{"formula": "Sc₂Ni₉Ga", "sg": "P4/mmm", "xc": "HSE06 hybrid DFT", "remark": "doubtful", "energy of formation [eV/atom]": -0.39}
{"formula": "Mg₂ScWO₆", "sg": "R3", "xc": "r2SCAN meta-GGA", "lattice constant a [Å]": 5.201, "lattice constant c [Å]": 13.94, "density [g/cm³]": 5.697, "mean distance to the nearest neighbour [Å]": 1.997}
{"formula": "Ba₂HfSTe₂Se", "sg": "Immm", "case": "+0.8% (010) biaxial strain", "xc": "CHGNet 0.3.0 (machine-learned potential)", "volume [Å³/atom]": 33.7}
{"formula": "CuOF", "sg": "Pna2₁", "xc": "DFT-LDA", "density of states within about 0.4 eV of the Fermi level [states/eV per atom]": 0.635, "largest spin moment on one atom [μB]": 0.000}
{"formula": "Ba₂Ag₄Sn₃As", "sg": "P4̄m2", "xc": "r2SCAN meta-GGA", "density of states within about 0.2 eV of the Fermi level [states/eV per atom]": 0.413}
{"formula": "Sr₂Cu₂ZrSe₅", "sg": "C2/m", "xc": "SevenNet-l3i5 (machine-learned potential)", "bulk modulus [GPa]": 47}
{"formula": "Sr4SeTe3", "sg": "Cmmm", "case": "+2.4% uniaxial strain along [100]", "xc": "PBEsol+D3", "computed band gap [eV]": 1.62}
{"formula": "Ba₂InSnP", "sg": "P2₁/m", "xc": "r2SCAN meta-GGA", "mean distance from the In site to its first shell of neighbours [Å]": 2.619}
{"formula": "Ir7RhNi2", "sg": "P3m1", "xc": "r2SCAN meta-GGA", "remark": "doubtful: the average over energy may be far from the value at the Fermi level itself, and can even change the other way", "density of states within about 0.2 eV of the Fermi level [states/eV per atom]": 1.320}
{"formula": "ZnAl₂S₄", "sg": "P3̄m1", "xc": "PBEsol+D3(BJ)", "remark": "doubtful: it includes the strain energy of another functional's geometry", "energy of formation [eV/atom]": -0.99}
{"formula": "Re3Co", "sg": "P63/mmc", "xc": "r2SCAN meta-GGA", "volume [Å³/atom]": 13.5}
{"formula": "Ta2Nb2CN", "sg": "P3m1", "xc": "MS1", "volume [Å³/atom]": 13.6}
{"formula": "In₃Y₄BN₈", "sg": "P3m1", "case": "at a pressure of 2.5 GPa", "xc": "PBE0", "computed band gap [eV]": 1.84}
{"formula": "ordered Ge₁.₅Si₁.₅N₄", "sg": "R3", "case": "uniaxial strain ∥ [0001]: -1.5%", "xc": "HSE06 hybrid DFT", "volume [Å³/atom]": 10.2}
{"formula": "Cu9In2Ge", "sg": "I4/mmm", "case": "I4/mmm order with 67% unlike pairs", "xc": "DFT (PBEsol)", "highest zone-centre vibration of the computed cell [cm⁻¹]": 243.3}
{"formula": "Ta₂WMo₆", "sg": "C2/m", "xc": "DFT (PBEsol)", "density of states within about 0.2 eV of the Fermi level [states/eV per atom]": 0.502}
{"formula": "In₅BAs₄Sb₂", "sg": "P3m1", "xc": "DFT (PBEsol)", "energy of formation [eV/atom]": 0.11}
{"formula": "AlSe2", "sg": "Pa-3", "xc": "DFT-LDA", "density of states within about 0.4 eV of the Fermi level [states/eV per atom]": 0.611}
{"formula": "CaCoS₂O₈", "sg": "C2/m", "case": "+1% [100] uniaxial strain, lateral dimensions fixed", "xc": "DFT (PBEsol)", "largest spin moment on one atom [μB]": 2.610, "energy relative to the unstrained cell [meV/atom]": 0.101, "uniaxial stress, positive in tension [GPa]": 0.867}
{"formula": "ZrS2", "sg": "Fd-3m", "xc": "r²SCANh", "volume [Å³/atom]": 23.7}
{"formula": "Pb₃Se₂Te", "sg": "P2/m", "xc": "HSE06 hybrid DFT", "computed smallest direct gap [eV]": 0.642}
{"formula": "Al₃BNP₃", "sg": "Cm", "xc": "DFT (PBEsol)", "energy of formation [eV/atom]": -0.41}
{"formula": "Ta₂WFe", "sg": "P4/mmm", "case": "spin-restricted", "xc": "HSE06 hybrid DFT", "density of states within about 0.4 eV of the Fermi level [states/eV per atom]": 0.311}
{"formula": "ordered CdSe₀.₅Te₀.₅", "sg": "P3m1", "xc": "r²SCAN+rVV10", "volume [Å³/atom]": 31.4}